| Compound | Space group | Case | Method | Remark | Result |
|---|---|---|---|---|---|
| cubic potassium bismuthate | Pn-3 | - | r2SCAN+rVV10 | - | total magnetic moment per atom 0.00 μB per atom |
| Mo7Tc2Pb | P4/nmm | - | r2SCAN+rVV10 | - | total magnetic moment per atom 0.00 μB per atom |
| Ac3O4 | P-3m1 | - | PBEsol | - | cell volume per atom 20.1 Å^3/atom |
| ZnAu2GeO4 | I-42d | (105) surface plane | r²SCAN | - | specific surface energy 0.99 J m-2 |
| Pb2BeSi2O7 | P-42_1m | - | r²SCAN | without LO-TO splitting | ω_max(Γ) 1012 cm^-1 |
| GaSiAsSe | P-6m2 | - | HSE06+D3 | - | cell volume per atom 22.6 Å^3/atom |
| ScTi3Sn7SbO16 | P1 | - | r²SCAN | - | largest {hkl} Wulff area fraction 21 % |
| Y2O2(SO4) | C2/c | - | r2SCAN+rVV10 | - | E_f -3.02 eV/atom |